Calculated properties

Q: What does r2SCAN meta-GGA give for the Sc_Al–Ti_Al pair in AlN (aluminum nitride) (minimum-energy configuration at every charge state) (remark: not checked against measurements)?
A: The lowest principal value of the elastic dipole tensor for q = +1, EF = E_VBM (positive = expansive) is 12.0 eV, the intermediate principal value of the force dipole tensor (elastic dipole, positive for dilation of the crystal) in the +1 charge state, EF at the valence band top is 12.7 eV and the largest eigenvalue of the defect force-dipole tensor at charge +1, with the Fermi level at the valence band edge (positive when the defect expands the lattice) is 14.0 eV.

Task: estimate the HSE06 hybrid DFT result for the Ca_Hf–Cu_i pair in baddeleyite-type hafnium oxide (minimum-energy configuration at every charge state) (remark: the supercell may bias an open shell's anisotropy; not checked against measurements).
Answer: P_min (q = 0), lowest principal value of the elastic dipole tensor Pij (P > 0 for expansion) 8.3 eV, second-largest principal component of the elastic dipole tensor for charge state 0 (positive if the defect expands the lattice) 14.8 eV and largest principal value of the elastic dipole tensor in charge state 0 (positive for lattice expansion) 21.4 eV

Task: estimate the r2SCAN meta-GGA result for the Ga_Al–V_O pair in α-alumina (space group R-3c) (minimum-energy configuration at every charge state) (remark: not checked against measurements).
Answer: lowest principal value of the elastic dipole tensor for q = +2, EF = E_VBM (positive = expansive) 4.1 eV, intermediate principal value of the force dipole tensor (elastic dipole, positive for dilation of the crystal) in the +2 charge state, EF at the valence band top 5.3 eV and largest eigenvalue of the defect force-dipole tensor at charge +2, with the Fermi level at the valence band edge (positive when the defect expands the lattice) 20.7 eV

Q: What does r2SCAN meta-GGA give for the V_Te–H_i pair in ZnTe (zinc telluride) (minimum-energy configuration at every charge state) (remark: not checked against measurements)?
A: The lowest principal value of the elastic dipole tensor for q = +1, EF = E_VBM (positive = expansive) is -5.5 eV, the intermediate principal value of the force dipole tensor (elastic dipole, positive for dilation of the crystal) in the +1 charge state, EF at the valence band top is 2.3 eV and the largest eigenvalue of the defect force-dipole tensor at charge +1, with the Fermi level at the valence band edge (positive when the defect expands the lattice) is 2.9 eV.

Q: What does r2SCAN meta-GGA give for Rh_Ga in GaAs (gallium arsenide) (minimum-energy configuration at every charge state) (remark: the spin is unsure)?
A: The P_min (q = 0), lowest principal value of the elastic dipole tensor Pij (P > 0 for expansion) is -4.5 eV, the second-largest principal component of the elastic dipole tensor for charge state 0 (positive if the defect expands the lattice) is 0.7 eV and the largest principal value of the elastic dipole tensor in charge state 0 (positive for lattice expansion) is 0.7 eV.

Task: estimate the DD-r2SCAN result for the Sc_Ga–V_Ga pair in GaN (gallium nitride) (minimum-energy configuration at every charge state) (remark: not checked against measurements).
Answer: lowest principal value of the elastic dipole tensor for q = -2, EF = E_VBM (positive = expansive) 8.3 eV, intermediate principal value of the force dipole tensor (elastic dipole, positive for dilation of the crystal) in the -2 charge state, EF at the valence band top 11.9 eV and largest eigenvalue of the defect force-dipole tensor at charge -2, with the Fermi level at the valence band edge (positive when the defect expands the lattice) 13.7 eV

Task: estimate the DD-r2SCAN result for Sc_Y in cubic yttrium oxide (minimum-energy configuration at every charge state) (remark: the supercell may bias an open shell's anisotropy; not checked against measurements).
Answer: lowest principal value of the elastic dipole tensor for q = -1, EF = E_VBM (positive = expansive) -6.5 eV, intermediate principal value of the force dipole tensor (elastic dipole, positive for dilation of the crystal) in the -1 charge state, EF at the valence band top -4.6 eV and largest eigenvalue of the defect force-dipole tensor at charge -1, with the Fermi level at the valence band edge (positive when the defect expands the lattice) -2.2 eV

Q: What does r2SCAN meta-GGA give for Pd on Si's site next to interstitial H in diamond cubic Si (space group Fd-3m) (in its lowest form at each charge)?
A: The P_min (q = 0), lowest principal value of the elastic dipole tensor Pij (P > 0 for expansion) is -7.5 eV, the second-largest principal component of the elastic dipole tensor for charge state 0 (positive if the defect expands the lattice) is 1.3 eV and the largest principal value of the elastic dipole tensor in charge state 0 (positive for lattice expansion) is 8.2 eV.

Q: What does r2SCAN meta-GGA give for the Ca_Zr–Ge_Zr pair in monoclinic zirconia (space group P21/c) (minimum-energy configuration at every charge state) (remark: not checked against measurements)?
A: The lowest principal value of the elastic dipole tensor for q = -2, EF = E_VBM (positive = expansive) is -5.8 eV, the intermediate principal value of the force dipole tensor (elastic dipole, positive for dilation of the crystal) in the -2 charge state, EF at the valence band top is 4.7 eV and the largest eigenvalue of the defect force-dipole tensor at charge -2, with the Fermi level at the valence band edge (positive when the defect expands the lattice) is 14.9 eV.

Task: estimate the DD-r2SCAN result for the V_Ga–V_Sb pair in GaSb (gallium antimonide) (minimum-energy configuration at every charge state) (remark: not checked against measurements).
Answer: P_min (q = 0), lowest principal value of the elastic dipole tensor Pij (P > 0 for expansion) -2.6 eV, second-largest principal component of the elastic dipole tensor for charge state 0 (positive if the defect expands the lattice) 1.3 eV and largest principal value of the elastic dipole tensor in charge state 0 (positive for lattice expansion) 1.3 eV

Task: estimate the r2SCAN meta-GGA result for Mg on Si's site next to Mg on Si's site in β-Si3N4 (space group P63/m) (in its lowest form at each charge) (remark: not checked against measurements).
Answer: lowest principal value of the elastic dipole tensor for q = -2, EF = E_VBM (positive = expansive) 16.9 eV, intermediate principal value of the force dipole tensor (elastic dipole, positive for dilation of the crystal) in the -2 charge state, EF at the valence band top 24.2 eV and largest eigenvalue of the defect force-dipole tensor at charge -2, with the Fermi level at the valence band edge (positive when the defect expands the lattice) 33.8 eV

Q: What does r2SCAN meta-GGA give for the B_Si–C_Si pair in 4H-silicon carbide (minimum-energy configuration at every charge state) (remark: the pair may not be bound; not checked against measurements)?
A: The lowest principal value of the elastic dipole tensor for q = -1, EF = E_VBM (positive = expansive) is -24.3 eV, the intermediate principal value of the force dipole tensor (elastic dipole, positive for dilation of the crystal) in the -1 charge state, EF at the valence band top is -23.9 eV and the largest eigenvalue of the defect force-dipole tensor at charge -1, with the Fermi level at the valence band edge (positive when the defect expands the lattice) is -18.9 eV.

Q: What does DD-r2SCAN give for the N_O–Y_Zr pair in ordered Hf0.5Zr0.5O2 (space group Pc) (atomically ordered alloy, global-minimum geometry for each charge state q) (remark: the supercell may bias an open shell's anisotropy; not checked against measurements)?
A: The lowest principal value of the elastic dipole tensor for q = +1, EF = E_VBM (positive = expansive) is 8.2 eV, the intermediate principal value of the force dipole tensor (elastic dipole, positive for dilation of the crystal) in the +1 charge state, EF at the valence band top is 15.6 eV and the largest eigenvalue of the defect force-dipole tensor at charge +1, with the Fermi level at the valence band edge (positive when the defect expands the lattice) is 24.3 eV.

Task: estimate the HSE06 hybrid DFT result for the S_P–Zn_Ga pair in GaP (gallium phosphide) (minimum-energy configuration at every charge state) (remark: not checked against measurements).
Answer: P_min (q = 0), lowest principal value of the elastic dipole tensor Pij (P > 0 for expansion) 0.0 eV, second-largest principal component of the elastic dipole tensor for charge state 0 (positive if the defect expands the lattice) 0.3 eV and largest principal value of the elastic dipole tensor in charge state 0 (positive for lattice expansion) 0.3 eV

Task: estimate the HSE06 hybrid DFT result for the Mg_In–Ti_In pair in c-indium oxide (minimum-energy configuration at every charge state) (remark: not checked against measurements).
Answer: P_min (q = 0), lowest principal value of the elastic dipole tensor Pij (P > 0 for expansion) -13.9 eV, second-largest principal component of the elastic dipole tensor for charge state 0 (positive if the defect expands the lattice) -13.1 eV and largest principal value of the elastic dipole tensor in charge state 0 (positive for lattice expansion) -12.4 eV

Q: What does DFT (PBEsol) give for Ti on Nb's site next to a vacancy of Nb in Nb (space group Im-3m) (in the lowest form on its migration path) (remark: a rival form or path lies close; this method missed its lab check)?
A: The lowest principal value of the force dipole tensor (positive when it dilates the crystal) is -11.9 eV, the median of the three elastic dipole tensor eigenvalues (positive when the crystal tends to expand) is -8.9 eV and the maximum eigenvalue of the elastic dipole tensor Pij (positive = expansive) is -8.9 eV.

Q: What does DFT (PBEsol) give for Fe_i in alpha-quartz germanium dioxide (in the lowest-energy configuration along its migration path) (remark: a rival form or path lies close; the supercell may bias an open shell's anisotropy; not checked against measurements)?
A: The lowest principal value of the elastic dipole tensor for q = +2, EF = E_VBM (positive = expansive) is -1.5 eV, the intermediate principal value of the force dipole tensor (elastic dipole, positive for dilation of the crystal) in the +2 charge state, EF at the valence band top is 2.1 eV and the largest eigenvalue of the defect force-dipole tensor at charge +2, with the Fermi level at the valence band edge (positive when the defect expands the lattice) is 2.4 eV.

Task: estimate the r2SCAN meta-GGA result for the S_P–H_i pair in InP (indium phosphide) (minimum-energy configuration at every charge state).
Answer: P_min (q = 0), lowest principal value of the elastic dipole tensor Pij (P > 0 for expansion) 2.1 eV, second-largest principal component of the elastic dipole tensor for charge state 0 (positive if the defect expands the lattice) 2.1 eV and largest principal value of the elastic dipole tensor in charge state 0 (positive for lattice expansion) 3.0 eV

Task: estimate the r2SCAN meta-GGA result for the Sn_Si–O_i pair in α-quartz silica (space group P3221) (minimum-energy configuration at every charge state) (remark: the supercell may bias an open shell's anisotropy; not checked against measurements).
Answer: lowest principal value of the elastic dipole tensor for q = +2, EF = E_VBM (positive = expansive) -1.2 eV, intermediate principal value of the force dipole tensor (elastic dipole, positive for dilation of the crystal) in the +2 charge state, EF at the valence band top 5.7 eV and largest eigenvalue of the defect force-dipole tensor at charge +2, with the Fermi level at the valence band edge (positive when the defect expands the lattice) 8.0 eV

Task: estimate the RPBE result for the Re_Ta–V_Ta pair in alpha-tantalum (in the lowest-energy configuration along its migration path) (remark: the same calculation in PBEsol missed its lab check).
Answer: lowest principal value of the force dipole tensor (positive when it dilates the crystal) -15.1 eV, median of the three elastic dipole tensor eigenvalues (positive when the crystal tends to expand) -14.3 eV and maximum eigenvalue of the elastic dipole tensor Pij (positive = expansive) -14.3 eV

Q: What does r2SCAN meta-GGA give for Fe on Al's site in rhombohedral LaAlO3 (space group R-3c) (in its lowest form at each charge) (remark: rough, as the host's stress is far from linear; the supercell may bias an open shell's anisotropy; not checked against measurements)?
A: The lowest principal value of the elastic dipole tensor for q = -1, EF = E_VBM (positive = expansive) is 8.9 eV, the intermediate principal value of the force dipole tensor (elastic dipole, positive for dilation of the crystal) in the -1 charge state, EF at the valence band top is 13.8 eV and the largest eigenvalue of the defect force-dipole tensor at charge -1, with the Fermi level at the valence band edge (positive when the defect expands the lattice) is 15.8 eV.

Task: estimate the DD-r2SCAN result for a vacancy of Be next to a vacancy of Be in wurtzite BeO (space group P63mc) (in its lowest form at each charge) (remark: the spin is unsure; not checked against measurements).
Answer: lowest principal value of the elastic dipole tensor for q = -1, EF = E_VBM (positive = expansive) 3.2 eV, intermediate principal value of the force dipole tensor (elastic dipole, positive for dilation of the crystal) in the -1 charge state, EF at the valence band top 10.2 eV and largest eigenvalue of the defect force-dipole tensor at charge -1, with the Fermi level at the valence band edge (positive when the defect expands the lattice) 11.1 eV

Task: estimate the DFT (PBEsol) result for Fe_i in zircon-type hafnium silicate (in the lowest-energy configuration along its migration path) (remark: the supercell may bias an open shell's anisotropy; not checked against measurements).
Answer: P_min (q = 0), lowest principal value of the elastic dipole tensor Pij (P > 0 for expansion) 7.4 eV, second-largest principal component of the elastic dipole tensor for charge state 0 (positive if the defect expands the lattice) 9.0 eV and largest principal value of the elastic dipole tensor in charge state 0 (positive for lattice expansion) 11.9 eV

Q: What does HSEsol give for the Ga_Zn–N_O pair in ZnO (zinc oxide) (minimum-energy configuration at every charge state) (remark: not checked against measurements)?
A: The P_min (q = 0), lowest principal value of the elastic dipole tensor Pij (P > 0 for expansion) is -0.5 eV, the second-largest principal component of the elastic dipole tensor for charge state 0 (positive if the defect expands the lattice) is -0.2 eV and the largest principal value of the elastic dipole tensor in charge state 0 (positive for lattice expansion) is -0.1 eV.